Simulation summary

Crystal	Space group	Theory	Remark	top zone-centre optical mode [1/cm]
TiGeN2O	Cc	CAM-B3LYP+SOC	without LO-TO splitting	929